First-principles data

When gaseous IrH(PF3)3⁺ (doublet, cation of: hydridotris(trifluorophosphine)iridium) is calculated with ωB97X-D3(BJ), the R_Ir–H is 1.626 Å, the shortest distance from the central iridium atom to a ligand phosphorus atom is 2.275 Å, the longest Ir(center)–P(ligand) distance is 2.307 Å, the narrowest H–Ir–P angle is 81 °, the maximum H-Ir-P angle is 179 ° and the minimum bond angle θ(P–Ir–P) is 98 °. When gaseous IrHCl3 (name: trichlorohydridoiridium) is calculated with ωB97X-D3(BJ), the R_Ir–H is 1.516 Å, the shortest distance from the central iridium atom to a ligand chlorine atom is 2.174 Å, the longest Ir(center)–Cl(ligand) distance is 2.222 Å, the minimum bond angle θ(Cl–Ir–Cl) is 106 °, the largest Cl–Ir–Cl bond angle is 147 ° and the angle between the Ir–Cl and Ir–H bonds is 94 °.